HSE06 on r2SCAN geometries run on a-In–Ga–Zn–O with cation ratio In:Ga:Zn = 5:1:6, H atom (of a hydroxyl; nearest O at 0.994 and 1.73 Å; its O has In at 2.14 Å (which has 5 O), In at 2.20 Å (6 O), Zn at 2.47 Å (5 O)) at interstitial H (charge +1; as a hydroxyl; nearest metals In at 2.5 Å, In at 2.7 Å, In at 2.7 Å, Zn at 2.8 Å and Zn at 3.0 Å) (remark: such values missed their lab check, which had only other elements; a learned potential made the glass) finished: C_Q(²H) = 0.207 MHz, η_Q = 0.09
r2SCAN meta-GGA run on amorphous InGaZnO4 cooled from the melt at 270 K/ps, H atom (neighbours Zn at 1.73 Å (which has 4 O), In at 1.87 Å (5 O); nearest O at 2.46 and 2.60 Å) at interstitial H (charge -1; as H on metal; nearest metals Zn at 1.7 Å, In at 1.9 Å, Zn at 2.6 Å, Ga at 2.8 Å and Ga at 3.0 Å) (remark: such values missed their lab check, which had only other elements; a learned potential made the glass; usually not the lowest form at this charge) finished: C_Q(²H) = 0.058 MHz, η_Q = 0.28
LAK on r2SCAN geometries run on amorphous In2O3, H atom (neighbours In at 1.81 Å (which has 5 O), In at 2.21 Å (5 O); nearest O at 2.53 and 2.76 Å) at an O vacancy holding one H (charge +1; as H on metal; the missing O was bonded to 4 In; nearest metals In at 2.0 Å, In at 2.5 Å, In at 2.6 Å, In at 3.0 Å and In at 3.7 Å) (remark: such values missed their lab check, which had only other elements; a learned potential made the glass) finished: C_Q(²H) = 0.045 MHz, η_Q = 0.43
r2SCAN meta-GGA run on a-In–Ga–Zn–O with cation ratio In:Ga:Zn = 1:3:2, H atom (neighbours Ga at 1.56 Å (which has 3 O), Zn at 1.91 Å (3 O); nearest O at 2.53 and 2.68 Å) at an O vacancy holding one H (charge +1; as H on metal; the missing O was bonded to 1 In, 1 Ga and 2 Zn; nearest metals Ga at 1.7 Å, Zn at 2.1 Å, Zn at 2.3 Å, In at 2.8 Å and Ga at 3.5 Å) (remark: such values missed their lab check, which had only other elements; a learned potential made the glass) finished: C_Q(²H) = 0.086 MHz, η_Q = 0.12
HSE06 on r2SCAN geometries run on non-crystalline In-Zn oxide of metal composition In:Zn = 1:2, H atom (neighbours Zn at 1.75 Å (which has 3 O), Zn at 2.06 Å (4 O), In at 2.13 Å (5 O); nearest O at 2.77 and 2.78 Å) at an O vacancy holding one H (charge +1; as H on metal; the missing O was bonded to 2 In and 2 Zn; nearest metals Zn at 2.0 Å, Zn at 2.1 Å, In at 2.1 Å, In at 2.4 Å and Zn at 3.4 Å) (remark: such values missed their lab check, which had only other elements; a learned potential made the glass; the sign means little, as η is near 1) finished: C_Q(²H) = -0.030 MHz, η_Q = 0.95
HSE06 on r2SCAN geometries run on amorphous Ga-Zn oxide (Ga:Zn = 1:1), H atom (neighbours Zn at 1.66 Å (which has 3 O), Zn at 1.88 Å (4 O); nearest O at 2.56 and 2.57 Å) at interstitial H (charge -1; as H on metal; nearest metals Zn at 1.7 Å, Zn at 1.9 Å, Zn at 2.3 Å, Zn at 2.8 Å and Zn at 3.0 Å) (remark: such values missed their lab check, which had only other elements; a learned potential made the glass; usually not the lowest form at this charge; includes a lasting rearrangement of the glass) finished: C_Q(²H) = -0.036 MHz, η_Q = 0.85
LAK on r2SCAN geometries run on non-crystalline In-Zn oxide of metal composition In:Zn = 2:1, H atom (of a hydroxyl; nearest O at 0.980 and 2.07 Å; its O has Zn at 2.14 Å (which has 5 O), In at 2.17 Å (6 O), In at 2.22 Å (6 O)) at interstitial H (charge +1; as a hydroxyl; nearest metals In at 2.6 Å, In at 2.6 Å, Zn at 2.7 Å, Zn at 2.8 Å and Zn at 3.0 Å) (remark: such values missed their lab check, which had only other elements; a learned potential made the glass; includes a lasting rearrangement of the glass) finished: C_Q(²H) = 0.250 MHz, η_Q = 0.05
r2SCAN meta-GGA run on non-crystalline In-Zn oxide of metal composition In:Zn = 1:3, H atom (of a hydroxyl; nearest O at 1.026 and 1.51 Å; its O has Zn at 1.98 Å (which has 4 O), Zn at 2.09 Å (4 O), Zn at 2.13 Å (5 O)) at interstitial H (charge +1; as a hydroxyl; nearest metals Zn at 2.3 Å, Zn at 2.3 Å, Zn at 2.5 Å, Zn at 2.5 Å and In at 2.6 Å) (remark: such values missed their lab check, which had only other elements; a learned potential made the glass) finished: C_Q(²H) = 0.137 MHz, η_Q = 0.08
HSE06 on r2SCAN geometries run on a-In–Ga–Zn–O with cation ratio In:Ga:Zn = 4:2:3, H atom (of a hydroxyl; nearest O at 0.971 and 1.99 Å; its O has Zn at 1.93 Å (which has 4 O), Zn at 2.02 Å (5 O), Zn at 2.38 Å (5 O)) at interstitial H (charge -1; as a hydroxyl; nearest metals Zn at 2.4 Å, Zn at 2.4 Å, Ga at 2.5 Å, Zn at 2.6 Å and Ga at 2.8 Å) (remark: such values missed their lab check, which had only other elements; a learned potential made the glass; it may ionize in a larger cell; metals trap two of the electrons, and in HSE06 such forms are almost never as stable as charge +1) finished: C_Q(²H) = 0.273 MHz, η_Q = 0.07
LAK on r2SCAN geometries run on amorphous Ga2O3, H atom (of a hydroxyl; nearest O at 0.971 and 2.00 Å; its O has Ga at 1.94 Å (which has 5 O)) at interstitial H (charge -1; as a hydroxyl; nearest metals Ga at 2.6 Å, Ga at 2.6 Å, Ga at 2.8 Å, Ga at 2.9 Å and Ga at 3.1 Å) (remark: such values missed their lab check, which had only other elements; a learned potential made the glass; metals trap two of the electrons, and in HSE06 such forms are almost never as stable as charge +1; includes a lasting rearrangement of the glass) finished: C_Q(²H) = 0.276 MHz, η_Q = 0.05
HSE06 on r2SCAN geometries run on a-In–Ga–Zn–O with cation ratio In:Ga:Zn = 2:1:2, H atom (of a hydroxyl; nearest O at 0.985 and 1.82 Å; its O has Zn at 2.11 Å (which has 4 O), In at 2.28 Å (5 O), In at 2.46 Å (5 O)) at an O vacancy holding two H (charge +2; as one H on metal and a hydroxyl; the missing O was bonded to 1 In, 1 Ga and 2 Zn; nearest metals Zn at 1.8 Å, Zn at 2.0 Å, Ga at 2.2 Å, In at 2.9 Å and Zn at 3.3 Å) (remark: such values missed their lab check, which had only other elements; a learned potential made the glass) finished: C_Q(²H) = 0.236 MHz, η_Q = 0.03
r2SCAN meta-GGA run on a-In–Ga–Zn–O with cation ratio In:Ga:Zn = 10:1:1, H atom (neighbours In at 1.81 Å (which has 5 O), In at 1.88 Å (4 O); nearest O at 2.61 and 2.64 Å) at an O vacancy holding two H (charge 0; as two H on metals; the missing O was bonded to 4 In; nearest metals In at 2.1 Å, In at 2.2 Å, In at 2.3 Å, In at 2.3 Å and In at 3.4 Å) (remark: such values missed their lab check, which had only other elements; a learned potential made the glass) finished: C_Q(²H) = 0.074 MHz, η_Q = 0.15
HSE06 on r2SCAN geometries run on a-In–Ga–Zn–O with cation ratio In:Ga:Zn = 1:3:6, H atom (neighbours Ga at 1.57 Å (which has 3 O); nearest O at 2.65 and 2.81 Å; H at 1.70 Å) at an O vacancy holding two H (charge +2; as one H on metal and a hydroxyl; the missing O was bonded to 1 In, 1 Ga and 1 Zn; nearest metals Ga at 2.1 Å, Zn at 2.5 Å, In at 2.7 Å, Zn at 3.3 Å and Ga at 3.5 Å) (remark: such values missed their lab check, which had only other elements; a learned potential made the glass) finished: C_Q(²H) = 0.070 MHz, η_Q = 0.19
r2SCAN meta-GGA run on amorphous In-Ga-Zn oxide (In:Ga:Zn = 3:2:1), H atom (neighbours In at 1.77 Å (which has 4 O), Zn at 1.99 Å (4 O); nearest O at 2.53 and 2.76 Å) at an O vacancy holding one H (charge -1; as H on metal; the missing O was bonded to 2 In and 1 Zn; nearest metals In at 2.0 Å, Zn at 2.3 Å, In at 2.5 Å, Ga at 2.8 Å and Ga at 3.4 Å) (remark: such values missed their lab check, which had only other elements; a learned potential made the glass; it may ionize in a larger cell; metals trap two of the electrons, and in HSE06 such forms are almost never as stable as charge +1) finished: C_Q(²H) = 0.065 MHz, η_Q = 0.08
r2SCAN meta-GGA run on amorphous In-Ga-Zn oxide (In:Ga:Zn = 2:1:1), H atom (neighbours Zn at 1.66 Å (which has 4 O), In at 1.84 Å (4 O); nearest O at 2.61 and 2.73 Å) at an O vacancy holding two H (charge 0; as two H on metals; the missing O was bonded to 1 In, 1 Ga and 2 Zn; nearest metals In at 1.9 Å, Ga at 2.0 Å, Zn at 2.1 Å, Zn at 2.2 Å and Zn at 3.6 Å) (remark: such values missed their lab check, which had only other elements; a learned potential made the glass) finished: C_Q(²H) = 0.089 MHz, η_Q = 0.01
LAK on r2SCAN geometries run on a-In–Ga–Zn–O with cation ratio In:Ga:Zn = 1:2:1, H atom (neighbours Zn at 1.59 Å (which has 3 O), Ga at 1.79 Å (4 O); nearest O at 2.53 and 2.55 Å) at interstitial H (charge -1; as H on metal; nearest metals Zn at 1.6 Å, Ga at 1.8 Å, In at 3.1 Å, Ga at 3.2 Å and Ga at 3.2 Å) (remark: such values missed their lab check, which had only other elements; a learned potential made the glass; usually not the lowest form at this charge) finished: C_Q(²H) = 0.072 MHz, η_Q = 0.39
r2SCAN meta-GGA run on non-crystalline Ga-Zn oxide of metal composition Ga:Zn = 5:1, H atom (of a hydroxyl; nearest O at 1.004 and 1.61 Å; its O has Ga at 1.89 Å (which has 5 O), Ga at 1.90 Å (5 O)) at interstitial H (charge +1; as a hydroxyl; nearest metals Zn at 2.4 Å, Ga at 2.6 Å, Ga at 2.6 Å, Zn at 2.8 Å and Zn at 2.8 Å) (remark: such values missed their lab check, which had only other elements; a learned potential made the glass) finished: C_Q(²H) = 0.179 MHz, η_Q = 0.11
HSE06 on r2SCAN geometries run on a-In–Ga–Zn–O with cation ratio In:Ga:Zn = 5:1:3, H atom (of a hydroxyl; nearest O at 0.996 and 1.71 Å; its O has Zn at 2.03 Å (which has 4 O), Zn at 2.08 Å (4 O), In at 2.28 Å (6 O)) at interstitial H (charge +1; as a hydroxyl; nearest metals Zn at 2.3 Å, Zn at 2.6 Å, In at 2.6 Å, In at 2.6 Å and Ga at 2.8 Å) (remark: such values missed their lab check, which had only other elements; a learned potential made the glass) finished: C_Q(²H) = 0.204 MHz, η_Q = 0.05
r2SCAN meta-GGA run on a-In–Ga–Zn–O with cation ratio In:Ga:Zn = 1:1:2, H atom (of a hydroxyl; nearest O at 0.995 and 1.64 Å; its O has Zn at 2.06 Å (which has 5 O), Zn at 2.12 Å (5 O), In at 2.20 Å (5 O)) at interstitial H (charge -1; as a hydroxyl; nearest metals In at 2.5 Å, In at 2.6 Å, Zn at 2.6 Å, Zn at 2.8 Å and In at 2.9 Å) (remark: such values missed their lab check, which had only other elements; a learned potential made the glass; metals trap two of the electrons, and in HSE06 such forms are almost never as stable as charge +1) finished: C_Q(²H) = 0.200 MHz, η_Q = 0.06
r2SCAN meta-GGA run on amorphous In-Ga-Zn oxide (In:Ga:Zn = 4:1:1), H atom (neighbours Zn at 1.61 Å (which has 3 O), In at 1.82 Å (4 O); nearest O at 2.25 and 2.49 Å) at interstitial H (charge -1; as H on metal; nearest metals Zn at 1.6 Å, In at 1.8 Å, In at 3.0 Å, Ga at 3.2 Å and In at 3.2 Å) (remark: such values missed their lab check, which had only other elements; a learned potential made the glass; usually not the lowest form at this charge) finished: C_Q(²H) = 0.062 MHz, η_Q = 0.62
r2SCAN meta-GGA run on amorphous In-Ga oxide (In:Ga = 1:1), H atom (of a hydroxyl; nearest O at 0.980 and 1.89 Å; its O has In at 2.26 Å (which has 6 O), In at 2.28 Å (5 O), In at 2.33 Å (6 O)) at interstitial H (charge +1; as a hydroxyl; nearest metals In at 2.7 Å, In at 2.7 Å, Ga at 2.8 Å, In at 2.8 Å and In at 2.9 Å) (remark: such values missed their lab check, which had only other elements; a learned potential made the glass; includes a lasting rearrangement of the glass) finished: C_Q(²H) = 0.251 MHz, η_Q = 0.04
r2SCAN meta-GGA run on a-In–Ga–Zn–O with cation ratio In:Ga:Zn = 2:3:1, H atom (of a hydroxyl; nearest O at 1.003 and 1.65 Å; its O has Ga at 1.90 Å (which has 4 O), Ga at 1.98 Å (3 O)) at interstitial H (charge -1; as a hydroxyl; nearest metals Ga at 2.5 Å, Ga at 2.7 Å, In at 2.8 Å, In at 3.0 Å and Ga at 3.2 Å) (remark: such values missed their lab check, which had only other elements; a learned potential made the glass; it may ionize in a larger cell; metals trap two of the electrons, and in HSE06 such forms are almost never as stable as charge +1) finished: C_Q(²H) = 0.192 MHz, η_Q = 0.07
HSE06 on r2SCAN geometries run on a-In–Ga–Zn–O with cation ratio In:Ga:Zn = 2:2:1, H atom (of a hydroxyl; nearest O at 0.977 and 2.03 Å; its O has Zn at 2.09 Å (which has 4 O), In at 2.16 Å (6 O), Zn at 2.18 Å (6 O)) at interstitial H (charge +1; as a hydroxyl; nearest metals Zn at 2.4 Å, Zn at 2.6 Å, In at 2.7 Å, In at 2.7 Å and In at 2.8 Å) (remark: such values missed their lab check, which had only other elements; a learned potential made the glass) finished: C_Q(²H) = 0.263 MHz, η_Q = 0.04
HSE06 on r2SCAN geometries run on amorphous In-Zn oxide (In:Zn = 5:1), H atom (neighbours In at 1.89 Å (which has 5 O), In at 1.98 Å (5 O), In at 2.00 Å (5 O); nearest O at 2.39 and 2.39 Å) at an O vacancy holding one H (charge +1; as H on metal; the missing O was bonded to 4 In; nearest metals In at 2.2 Å, In at 2.3 Å, In at 2.5 Å, In at 2.7 Å and Zn at 2.9 Å) (remark: such values missed their lab check, which had only other elements; a learned potential made the glass) finished: C_Q(²H) = -0.044 MHz, η_Q = 0.43